{"compound": "monoclinic (P21/c) Hf0.5Zr0.5O2 with Ni on 9.38% of the cation sites and compensating vacancies on 4.69% of the O sites", "system": "stress-free, one quasi-random Zr15Hf14Ni3O61 cell", "method": "HSE06", "mean static permittivity (at fixed strain)": 17.5, "lowest principal static permittivity (at fixed strain)": 15.2, "middle principal static permittivity (at fixed strain)": 18.1, "highest principal static permittivity (at fixed strain)": 19.1}
{"compound": "an intermediate of the gas-phase protolysis Ru(dmpd)2 + HCl → Ru(dmpd)Cl + Hdmpd", "system": "singlet, whose only reacting bonds are the old Ru-C and the new H-C; Hdmpd: 2,4-dimethyl-1,3-pentadiene, dmpd: 2,4-dimethylpentadienyl", "method": "PW6B95-D3(BJ)//ωB97X-D3(BJ)", "remark": "not checked against measurements", "enthalpy at 298 K relative to the separated reactants [kJ/mol]": 31.0}
{"compound": "[Y(OH)(H2O)7]2+ cation in aqueous media", "system": "triangular dodecahedron, spin multiplicity 1", "method": "ωB97M-V/SMD//B3LYP-D4 with no outer waters", "HOMO energy [eV]": -10.445, "LUMO energy (may be a diffuse state) [eV]": 0.328, "continuum solvation energy [kJ/mol]": -929.4, "dipole moment (about the center of mass) [D]": 5.72}
{"compound": "Ge–Si scission in SiGe by F⁻(aq) with NH4⁺(aq) (cluster model: Ge(SiH3)(OH)2-SiH3)", "system": "associative route in 1 M pre-associated etchant with 3 extra explicit solvent waters", "method": "ωB97M-V/C-PCM//B3LYP-D4", "remark": "this method missed its lab check; ωB97M-V's barriers for Ge and SiGe are far above those from measured etch rates", "Gibbs energy barrier at 25 °C (largest rise from the reactants or any minimum reached first) [kJ/mol]": 129.7, "log10 of the Eyring rate per bond in s⁻¹ (25 °C, 1 mol/L of preassociated etchant)": -9.9}
{"compound": "amorphous SiO2", "system": "reaction Si-O + H2 → Si-H + H-O of one molecule with one Si-O bond, at one 1.64 Å bond picked for a low product, with the attacked Si bonded to 4 O, and the leaving O to 2 Si at an angle of 157° to the bond, with the molecule beside it, before it reacts", "method": "r2SCAN+rVV10", "remark": "a learned potential made the glass", "Bader charge of the attacked Si [e]": 3.26, "Bader charge of the leaving O [e]": -1.64, "Bader charge of the molecule's attacking H [e]": -0.01, "Bader charge of the transferred H [e]": 0.01}
{"compound": "amorphous In2O3", "system": "O atom (of a hydroxyl; neighbours In at 2.17 Å (which has 6 O), In at 2.35 Å (6 O); H at 0.995 Å; 0.99 Å from the defect) at interstitial H (charge +1; as a hydroxyl; nearest metals In at 2.4 Å, In at 2.4 Å, In at 2.8 Å, In at 2.9 Å and In at 3.3 Å), 1 eV broadening, energy scale calibrated to ZnO's measured peak", "method": "r2SCAN with half a core hole", "remark": "such values missed their lab check; a learned potential made the glass", "onset of the O K-edge absorption (where the cross-section reaches 0.25 Mb) [eV]": 532.44, "centroid of the O K-edge absorption (over 528 to 548 eV) [eV]": 539.62, "peak energy of the O K-edge absorption (1st of 5 peaks) [eV]": 534.2, "peak energy of the O K-edge absorption (2nd of 5 peaks) [eV]": 537.2, "peak energy of the O K-edge absorption (3rd of 5 peaks) [eV]": 539.6, "peak energy of the O K-edge absorption (4th of 5 peaks) [eV]": 541.1}
{"compound": "amorphous Ga2O3", "system": "Ga atom (bonded to 4 O; 3.36 Å from the defect) at an O vacancy holding one H (charge +1; as H on metal; the missing O was bonded to 4 Ga; nearest metals Ga at 1.8 Å, Ga at 2.1 Å, Ga at 2.2 Å, Ga at 2.3 Å and Ga at 3.4 Å)", "method": "r²SCAN", "remark": "such values missed their lab check; a learned potential made the glass", "quadrupole coupling C_Q of ⁷¹Ga [MHz]": 23.8, "field-gradient asymmetry η": 0.46}
{"compound": "bare Ru(0001)", "system": "ordered monolayer of the thiol C7H8S (R-SH → RS* + ½ H2, R = benzyl), 4.54 molecules per nm², 2 per cell", "method": "rev-vdW-DF2", "remark": "this kind of calculation missed its lab check; such changes were mostly too negative", "change in work function on coating [eV]": -1.79}
{"compound": "freestanding (11-20)-oriented α-Al2O3 (corundum structure, R-3c) film 6 cation layers thick", "system": "indices for (a, b, c) = (4.8, 4.8, 13.0) Å, 2 H2O(ads) per 36 Å² on each side", "method": "r2SCAN+rVV10", "remark": "not checked against measurements", "spacing between cation layers 1 and 2 (counted from the surface, mean of both faces) [Å]": 2.391, "spacing between cation layers 2 and 3 (counted from the surface, mean of both faces) [Å]": 2.374, "spacing between cation layers 3 and 4 (counted from the surface, mean of both faces) [Å]": 2.375}
{"compound": "amorphous ternary oxide containing indium and zinc in a mole ratio of 2 to 1", "system": "Zn atom (bonded to 4 O; 2.59 Å from the defect) at interstitial H (charge +1; as a hydroxyl; nearest metals In at 2.6 Å, Zn at 2.6 Å, In at 2.7 Å, In at 3.1 Å and In at 3.2 Å)", "method": "r²SCAN", "remark": "such values missed their lab check; a learned potential made the glass; includes a lasting rearrangement of the glass", "quadrupole coupling C_Q of ⁶⁷Zn [MHz]": -20.3, "field-gradient asymmetry η": 0.82}
{"compound": "gas-phase dissociative electron attachment e⁻ + PhOMe → C7H7O⁻ (SMILES [CH2]Oc1ccccc1) + H", "system": "parent molecule: anisole", "method": "ωB97M-V//ωB97X-D3(BJ)", "remark": "not checked against measurements", "thermochemical threshold energy at 0 K [eV]": 3.58}
{"compound": "[Cr(HO2)2(OH)(H2O)3] dissolved in water", "system": "octahedral, quartet, ligand bound by 2 O, protonated at O ×2; ligand, in any protonation state: peroxide", "method": "B3LYP-D4/C-PCM with no outer waters", "highest harmonic wavenumber [cm-1]": 3817}
{"compound": "baddeleyite (ZrO2)", "system": "interstitial As (As_{i}) diffusion, path: the lowest for long-range travel within one plane, charge -1", "method": "HSE06", "remark": "not checked against measurements", "migration barrier [eV]": 1.70, "migration volume (positive if pressure raises the barrier) [Å³]": 16.7, "slope of the migration barrier with tensile biaxial strain in the (001) plane [meV/%]": -21, "slope of the migration barrier with tensile strain under uniaxial stress along [100] [meV/%]": -111}
{"compound": "gas-phase dissociative ionization e⁻ + SnMe3(OCH2CF3) → SnMe3 + OCH2CF3⁺ (rearranged) + 2 e⁻", "method": "r2SCAN-D4//ωB97X-D3(BJ)", "remark": "not checked against measurements", "thermochemical threshold energy at 0 K [eV]": 11.47}
{"compound": "gaseous IrF3(OH)", "system": "name: trifluoro(hydroxo)iridium", "method": "CCSD(T)//ωB97X-D3(BJ)", "remark": "not checked against measurements", "vertical electron affinity [eV]": 3.58, "adiabatic electron affinity [eV]": 3.90, "anion vertical detachment energy [eV]": 4.22}
{"compound": "gaseous ZnCl2(NCMe)", "system": "name: (acetonitrile)dichlorozinc", "method": "B2GP-PLYP-D3(BJ)//ωB97X-D3(BJ)", "remark": "not checked against measurements", "vertical ionization energy [eV]": 10.26, "adiabatic ionization energy [eV]": 9.57, "adiabatic electron affinity (the anion is in loosely held pieces) [eV]": 0.94, "anion vertical detachment energy (the anion is in loosely held pieces) [eV]": 2.83}
{"compound": "clean Cu(111) surface", "system": "reaction AlH3(NMe3) → AlH3* + NMe3* (AlH3(NMe3) = trihydrido(trimethylamine)aluminium), in-plane cell area 0.88 nm²", "method": "r2SCAN+rVV10", "remark": "the saddle may be that of another motion", "Al-N distance at the transition state (a bond that the reaction breaks) [Å]": 3.49, "lower bound on the transition state's imaginary frequency [cm-1]": 62}
{"compound": "hexagonal intermetallic LuAgSn", "space_group": "P63mc, no. 186", "system": "DFT-r2SCAN optimised crystal structure", "method": "r2SCAN + Boltzmann transport with a constant mean free path", "remark": "this method missed its lab check; the mean Hall coefficient's sign depends on the scattering that is assumed; the bands' parts of the mean Hall coefficient nearly cancel, so unequal scattering could change even its sign; so anisotropic that a polycrystal's value can lie far from the mean", "ordinary weak-field Hall coefficient at 295 K (negative if electron-like) (field along a) [×10⁻¹⁰ m³/C]": -19.5, "ordinary weak-field Hall coefficient at 295 K (negative if electron-like) (field along c) [×10⁻¹⁰ m³/C]": 0.848, "ordinary weak-field Hall coefficient at 295 K (negative if electron-like) (averaged over directions) [×10⁻¹⁰ m³/C]": -12.7}
{"compound": "a-In–Ga–Zn–O with cation ratio In:Ga:Zn = 2:1:2", "system": "In atom (bonded to 6 O; 3.91 Å from the defect) at an O vacancy holding two H (charge +2; as one H on metal and a hydroxyl; the missing O was bonded to 3 In and 1 Ga; nearest metals Ga at 1.8 Å, In at 2.3 Å, In at 2.5 Å, In at 2.5 Å and Ga at 3.6 Å)", "method": "LAK on r2SCAN geometries", "remark": "such values missed their lab check, which had only other elements; a learned potential made the glass", "quadrupole coupling C_Q of ¹¹⁵In [MHz]": -128}
{"compound": "wurtzite ZnO doped with 50% Cd on the cation sites", "system": "unstressed single-domain crystal, disorder represented by a single Zn24Cd24O48 quasirandom cell", "method": "r²SCAN", "remark": "the same calculation in r2SCAN+rVV10 missed its lab check; the gap is narrow, which makes responses unsure", "piezoelectric constant d33 [pm/V]": 26.9, "piezoelectric constant d31 [pm/V]": -12.1, "piezoelectric constant d15 [pm/V]": -19.8, "piezoelectric constant d33,f of a clamped film (along c) [pm/V]": 10.30}
{"compound": "cubic calcium fluoride CaF2", "space_group": "Fm-3m, no. 225", "system": "interstitial H (H_{i}), in the lowest-energy configuration along its migration path", "method": "r²SCAN", "remark": "a rival form or path lies close; not checked against measurements", "relaxation volume (charge -1, Fermi level at the valence band top) [Å³]": 7.9, "relaxation volume (charge -1, Fermi level at the conduction band bottom) [Å³]": -2.9}
{"compound": "model 2 of the a-SiO2/a-InGaZnO4 interface with a nearby oxygen vacancy", "system": "0.5 Å into the amorphous InGaZnO4 from interface 2, total charge +1, reaction: H in the O vacancy → the vacancy + H on a nearby anion", "method": "r²SCAN", "remark": "one path at one site in one model; may include a change elsewhere in the stack; only H's modes are counted, with one too many at the saddle; not checked against measurements", "zero-point correction to the forward barrier (with hydrogen) [eV]": -0.084, "zero-point correction to the forward barrier (with deuterium) [eV]": -0.059, "zero-point correction to the reverse barrier (with hydrogen) [eV]": -0.163, "zero-point correction to the reverse barrier (with deuterium) [eV]": -0.116, "zero-point correction to the reaction energy (with hydrogen) [eV]": 0.079, "zero-point correction to the reaction energy (with deuterium) [eV]": 0.056}
{"compound": "ferroelectric LiNbO3", "space_group": "R3c", "system": "Mo on Li's site", "method": "DD-RSH-CAM", "remark": "an unsure finite-size correction; a charge may not be stable", "zero phonon line (hole capture at charge +4) [eV]": 3.18, "relaxation energy (hole capture at charge +4) [eV]": 1.53, "mean phonon energy (hole capture at charge +4) [meV]": 74, "lower bound on the Huang Rhys factor (hole capture at charge +4)": 20.6, "classical barrier to nonradiative capture (hole capture at charge +4) [eV]": 0.45, "emission peak if radiative (hole capture at charge +4) [eV]": 1.66}
{"compound": "w-GaN(0001) parallel-plate capacitor (RhAl(110) plates, shorted, V = 0)", "system": "8-cation-plane slab, RhAl in the CsCl structure epitaxially strained to the slab, atomically abrupt contacts, no domain walls", "method": "r2SCAN+rVV10", "remark": "the same calculation in HSE06 missed its lab check; the electrode is strained by up to 7.4%; in GaN, electron barriers came out too high and hole barriers too low", "electron barrier (interface that the polarization points away from) [eV]": 0.57, "electron barrier (interface that the polarization points toward) [eV]": 1.35, "hole barrier (interface that the polarization points away from) [eV]": 1.73, "hole barrier (interface that the polarization points toward) [eV]": 0.95}
{"compound": "m-HfO2(010) between two W(110) contacts (5.6 extra O/nm²)", "system": "Hf atom (bonded to 7 O at 2.01 to 2.29 Å; 5.4 Å into the monoclinic HfO2(010) from the electrode's outer plane) in a stack", "method": "r²SCAN", "remark": "one small model of the interface", "Bader charge of Hf (ground state) [e]": 2.73}
{"compound": "an isolated pair of neutral C and Pb atoms", "system": "lowest electronic state found, head-on collision, by centre-of-mass energy", "method": "scalar-relativistic LDA", "remark": "not checked against measurements", "distance of closest approach (at 300 eV) [Å]": 0.674, "distance of closest approach (at 1000 eV) [Å]": 0.4638, "distance of closest approach (at 3000 eV) [Å]": 0.307}
{"compound": "amorphous InGaZnO4 of low density (5.24 g/cm³)", "system": "Ga atom (bonded to 4 O; 3.80 Å from the defect) at interstitial H (charge -1; as a hydroxyl; nearest metals Ga at 2.5 Å, In at 2.6 Å, In at 2.8 Å, In at 2.8 Å and In at 3.1 Å)", "method": "r²SCAN", "remark": "not checked against measurements; a learned potential made the glass; metals trap two of the electrons, and in HSE06 such forms are almost never as stable as charge +1; without the cell's charged background, about 0.2 eV higher per unit of positive charge; with the core hole its sign may differ", "initial-state Ga 1s binding-energy shift (relative to its element's mean in the defect-free film) [eV]": 0.17, "initial-state Ga 1s binding-energy shift (relative to the same atom without the defect) [eV]": 0.07}
{"compound": "substitutional F_O defect at the (010) 180° domain wall of Pca2_1 HfO2", "system": "locally Pbca boundary, tetragonal motif reversed, polar layers not offset, defect with charge +1 at (0.25, 0.75, 0.25) in the paraelectric parent cell, O site in 3-fold coordination, 53 Å² of boundary per defect, boundary motion via O ions crossing the metal-atom plane", "method": "PBEsol on r2SCAN+rVV10 geometries", "remark": "not checked against measurements", "barrier for the same area of wall without the defect [eV]": 0.806}
{"compound": "Br atom loss from gas-phase MoCl4Br⁻ to give MoCl4⁻", "method": "ωB97M-V//ωB97X-D3(BJ)", "remark": "not checked against measurements; far from the other functionals", "dissociation energy at 0 K [eV]": 2.49}
{"compound": "bare W(110)", "system": "reaction Hf(NMe2)4 → C8H23HfN4* + H* (by C-H scission; Hf(NMe2)4 = tetrakis(dimethylamido)hafnium) at a full inhibitor layer of butyl(dimethylamino)dimethylsilane (bound by SiMe2(nBu)(NMe2) → SiC8H20N* + ½ H2; 2.0 per nm²), 1.48 nm² cell", "method": "optB88-vdW//r2SCAN+rVV10", "remark": "not checked against measurements; an unconfirmed saddle; the inhibitors move aside, over an unknown barrier", "transition-state energy (relative to the separated reactants) [eV]": 0.42, "activation barrier (from the adsorbed state) [eV]": 1.63, "shift of the transition-state energy by the inhibitor (inhibited less uninhibited surface, each at its best site) [eV]": 3.35}
{"compound": "a-In–Ga–Zn–O with cation ratio In:Ga:Zn = 2:3:1", "system": "O atom (neighbours Ga at 1.88 Å (which has 4 O), Zn at 1.95 Å (4 O), Zn at 2.07 Å (4 O), Zn at 2.26 Å (5 O); H at 2.26 Å; 2.26 Å from the defect) at interstitial H (charge 0; as H on metal; nearest metals Zn at 1.8 Å, Ga at 2.6 Å, Ga at 2.7 Å, Ga at 2.9 Å and Zn at 3.1 Å)", "method": "r²SCAN", "remark": "a learned potential made the glass; this form is never the stable one in HSE06", "net s spin on the atom (in its PAW sphere) [electrons]": 0.007, "net p spin on the atom (in its PAW sphere) [electrons]": 0.123}
{"compound": "transfer of the cyclic ligand from Ru(cyclo[CCHCHCHCHCH])* to the Al-terminated RuAl(100) surface, leaving a bare Ru adatom", "method": "harmonic transition-state theory on RPBE//rev-vdW-DF2", "remark": "only an estimate, as no saddle converged", "log10 of the forward rate constant in s⁻¹ (200 °C)": 6.9, "log10 of the forward rate constant in s⁻¹ (300 °C)": 8.1, "log10 of the forward rate constant in s⁻¹ (400 °C)": 8.9, "log10 of the backward rate constant in s⁻¹ (300 °C, per site at unit coverages)": 9.5}